EAM (force field) run on Cu2Ag2Ni3 (space group C2/m), with the lattice vectors of Pd3Ag2Cu2 finished: incompressibility = 86 GPa
PBEsol run on Pt2Co3Mo3 (space group Pmm2) finished: incompressibility = 258 GPa